TaV<sub>7</sub> (I4/mmm), under +1.5% shear between [001] and [100]
functional: DFT-HSE06
calculated E<sub>gap</sub>: 0.00 eV

Zr2Ti4GeAs2 (Amm2), at 1.5 GPa
functional: DFT-PBEsol
calculated E<sub>gap</sub>: 0.00 eV